Calculated properties

According to MS2, ScGa$_{2}$AlO$_{6}$ in R3, no. 146 has an electron effective mass of 0.36 electron masses.
According to PBEsol, ordered Sc$_{0.5}$In$_{0.25}$Al$_{0.25}$N in Pmmm, no. 47 has an electron effective mass of 0.26 electron masses.
At the PBE+D3(BJ) level, AuAgO$_{8}$Cl$_{2}$ in R3m, no. 160 (on the lattice of AuAgO8Br2) shows an electron effective mass of 0.51 electron masses.
At the PBE level, Hf3ZrO8 in P-4m2 (-1.2% biaxial strain in the (001) plane) shows an electron effective mass of 1.11 electron masses.